DFT results

CuFeO(PO4) [C2/c]
functional: r²SCAN
FM stabilisation energy against the most favourable competing order: -84 meV per magnetic atom

Sc2FeRh5B2 [P4/mbm]
functional: GGA-PBE
ΔHf: -0.72 eV/atom

RbBaAlF6 [F-43m]
functional: HSE
theoretical Eg^dir: 9.68 eV
calculated density: 4.32 g/cm³
energy above the convex hull of competing phases: 12 meV per atom

NH2Se2Br2 [P-1]
functional: r2SCAN+D4
theoretical Eg^dir: 1.81 eV